{"compound": "orthorhombic Pb₄SSe₃", "space_group": "Cmmm, no. 65", "system": "Te_Se (site 1 of 2), 1 in 12", "method": "HSE06", "ΔE_sub [eV]": 0.50}